Formula & Symmetry & System & Method & Ground-state q$_{Bader}$(As) [e] & As Bader charge variation ΔQ with respect to the perfect lattice [e] \\
\hline
CuAu-I ordered InGaAs2 & P-4m2 & Sn on In's site next to a vacancy of Ga, In and Ga in alternate (001) planes (the real alloy is mostly random), charge -2, atom: As with 1 Ga at 2.42 Å and 2 In at 2.60 Å, 2.2 Å from the defect & r2SCAN meta-GGA & -0.55 & 0.14 \\
cubic GaAs & - & Zn–H complex (Zn$_{Ga}$–H$_{i}$), charge 0, atom: As with 1 H at 1.52 Å and 3 Ga at 2.46 Å, 1.5 Å from the defect & r2SCAN meta-GGA & -0.23 & 0.44 \\